Computed values

At the GGA-PBEsol level, Au on Ta's site at the 1/2⟨111⟩ edge dislocation in Ta (space group Im-3m) (Burgers vector 1/2⟨111⟩, line along ⟨112⟩, glide plane (110), one defect per 8.0 Å of line) shows an Au nearest-neighbour distance at the dislocation core of 2.63 Å, a q_Löwdin(Au) at the dislocation core of 0.74 e, a separation between the most favourable binding site and the centre of the dislocation core of 0.8 Å and a ΔV/V (Voronoi) of its most favorable site in the clean core of -2.7 %.